Calculated properties

| Compound | Case | Functional | Remark | Quadrupole coupling eQVzz/h of ⁹³Nb [MHz] |
|---|---|---|---|---|
| α-Al$_{2}$O$_{3}$ | Nb at the Al position, charge -1, spin 3/2, about C3 symmetry, nucleus: Nb with 6 O at 2.11 to 2.16 Å, part of the defect and with the most spin | PBEsol on HSE06 geometries | not checked against measurements | -12.6 |
| monoclinic HfO$_{2}$ | F interstitial adjacent to Nb at the Hf position, charge -2, spin 1, about C1 symmetry, nucleus: Nb with 7 O at 2.07 to 2.33 Å, part of the defect and with the most spin | DD-PBE0 on HSE06 geometries | not checked against measurements | -60.1 |
| m-ZrO$_{2}$ | Nb at the Zr position adjacent to N at the O position, charge -1, spin 1/2, on the O site with 4 Zr at a mean 2.21 Å, about C1 symmetry, nucleus: Nb with 6 O at 2.03 to 2.28 Å and 1 N at 2.04 Å, part of the defect and with the most spin | r2SCAN on HSE06 geometries | not checked against measurements | 81.9 |